Computed values

formula  space group  case  functional  remark  result
Rb2ScAlF4Cl4  I4/mmm  -  PBEsol  -  hole mass (harmonic mean over directions) 1.561 m_e; shear modulus (Hill average) 28.29 GPa; Young's modulus (Hill average) 71.31 GPa; highest zone-centre vibration of the computed cell 571.1 cm⁻¹; energy of mixing from RbScF2Cl2 and RbAlF2Cl2 in the P4/mmm structure -12.74 meV/atom; Poisson's ratio (Hill average) 0.260
Al5GaN2P3As  Cm  -  r²SCAN  -  hole mass (harmonic mean over directions) 0.376 m_e; energy of mixing from Ga6N2P3As and Al6N2P3As in the Cm structure 14.62 meV/atom
Ga2AlInSe6  Cm  -  TM  doubtful  hole mass (harmonic mean over directions) 0.666 m_e
4H-AgI  -  two-dimensional crystal, 2 layers  r2SCAN+D3(BJ)  -  hole mass (harmonic mean over directions) 0.573 m_e
Ga2Se3  C2/m  -  PBEsol+D3(BJ)  -  hole mass (harmonic mean over directions) 0.554 m_e
BaCaCdSb2  Cmc21  -  r²SCAN  -  hole mass (harmonic mean over directions) 0.246 m_e
AgNCS  P21/m  -  vdW-DF2  doubtful  hole mass (harmonic mean over directions) 0.953 m_e
GaAlSe3  Cmc21  -  r2SCAN+D4  -  hole mass (harmonic mean over directions) 1.292 m_e
MgIn2SeSTe2  P1  -  WC  doubtful  hole mass (harmonic mean over directions) 0.277 m_e
InS  R-3m  two-dimensional crystal, 1 layer  r2SCAN+D3(BJ)-ATM+SOC  -  hole mass (harmonic mean over directions) 4.320 m_e
RbLi2YCl6  R-3  -  PBEsol  doubtful  hole mass (harmonic mean over directions) 1.446 m_e
SnGeSiO6  P312  -  r²SCAN  doubtful  hole mass (harmonic mean over directions) 3.011 m_e
AlGa5Si6P6  Cm  -  r2SCAN+D4  -  hole mass (harmonic mean over directions) 0.286 m_e; energy of mixing from AlSiP and GaSiP in the R3m structure -2.551 meV/atom
Sr2Te3Se3  Cm  -  r²SCAN  doubtful  hole mass (harmonic mean over directions) 0.495 m_e
Cu2HfSe3  P21/m  -  HLE17  doubtful  hole mass (harmonic mean over directions) 0.876 m_e
SnCdHg2S4  I-4  -  r²SCAN  -  hole mass (harmonic mean over directions) 0.997 m_e
KPdH  Cmcm  -  r2SCAN+SOC  doubtful  hole mass (harmonic mean over directions) 1.584 m_e
Al2S2Se  C2/m  two-dimensional crystal, 2 layers  rVV10  -  hole mass (harmonic mean over directions) 0.398 m_e
SrCuInS3  P21/m  -  PBEsol  doubtful  hole mass (harmonic mean over directions) 1.038 m_e
HfTeHI  R3m  two-dimensional crystal, 1 layer  TASK  -  hole mass (harmonic mean over directions) 0.628 m_e
RbKC2O2  Cmcm  -  r²SCAN  doubtful  hole mass (harmonic mean over directions) 2.605 m_e
Ag2In2Te3Se  Pc  -  r²SCAN  -  hole mass (harmonic mean over directions) 0.216 m_e; energy of mixing from AgInSe2 and AgInTe2 in the Pna21 structure 3.998 meV/atom
SnPt2Se6  P-31m  two-dimensional crystal, 2 layers  HSEsol  doubtful  hole mass (harmonic mean over directions) 0.997 m_e
Cs2KMoBr3Cl3  Fmm2  -  optPBE-vdW  doubtful  hole mass (harmonic mean over directions) 3.262 m_e
TaWReS6  Cm  -  r2SCAN+D3(BJ)  -  hole mass (harmonic mean over directions) 0.750 m_e
Pb2SnSTe2  P-3m1  -  revTPSS  -  hole mass (harmonic mean over directions) 0.110 m_e
Ga2AlBAs4  Cm  -  r²SCAN  -  hole mass (harmonic mean over directions) 0.172 m_e
Pb3ZnSTe3  Amm2  -  PBEsol  -  hole mass (harmonic mean over directions) 0.256 m_e; shear modulus (Hill average) 17.24 GPa; Young's modulus (Hill average) 44.64 GPa; Poisson's ratio (Hill average) 0.295; longitudinal speed of sound in a polycrystal 2.828 km/s; transverse speed of sound in a polycrystal 1.526 km/s
CdMgZnO3  Cmc21  -  SCAN+rVV10  -  hole mass (harmonic mean over directions) 0.809 m_e
TiSn3S8  P2/m  two-dimensional crystal, 1 layer  rev-vdW-DF2  -  hole mass (harmonic mean over directions) 0.319 m_e
MgTl2SiTe2Se2  C2  -  LDA  doubtful: the gap is so narrow that the bands may be inverted  hole mass (harmonic mean over directions) 0.282 m_e
Ca2AlTaO6  P21/c  -  PBEsol  doubtful  hole mass (harmonic mean over directions) 3.969 m_e